Simulation summary

CsLaSn2O6 [P4/mmm], under uniaxial strain of -0.5% in the [001] direction | SevenNet-0 (machine-learned potential) | atomic volume: 14.3 Å^3/atom
Ta15Co [Cmmm] | DFT (r2SCAN) | atomic volume: 17.5 Å^3/atom